{"formula": "triclinic CF₅NS₂", "sg": "P1̄", "case": "under 3 GPa", "xc": "optPBE-vdW", "calculated bandgap energy [eV]": 3.3}
{"formula": "monoclinic Ag₂S₃SnTeZn", "sg": "Cm", "case": "+1.5% shear deformation between [100] and [010]", "xc": "MN15", "calculated bandgap energy [eV]": 2.3}
{"formula": "tetragonal CdN₄SrTi₂", "sg": "P4mm", "xc": "DFT-r2SCAN", "calculated bandgap energy [eV]": 0.6}
{"formula": "rhombohedral BrF₆Na", "sg": "R3̄m", "xc": "LDA (VWN)", "calculated bandgap energy [eV]": 3.5}
{"formula": "tetragonal Hf₆N₂TiZr", "sg": "P4/mmm", "case": "67% unlike-species pairs, P4/mmm ordering", "xc": "SG4", "calculated bandgap energy [eV]": 0.0}
{"formula": "tetragonal GaNaTe₂", "sg": "P4̄m2", "case": "(001)-plane biaxial strain: -1%", "xc": "vdW-DF-C09", "calculated bandgap energy [eV]": 0.2}
{"formula": "trigonal Cr₂S₃Se", "sg": "P3m1", "xc": "HSE12", "calculated bandgap energy [eV]": 0.8}
{"formula": "cubic CsN₄RbV₂", "sg": "F4̄3m", "case": "(001)-plane biaxial strain: -3.6%", "xc": "DFT-HSE06", "calculated bandgap energy [eV]": 1.2}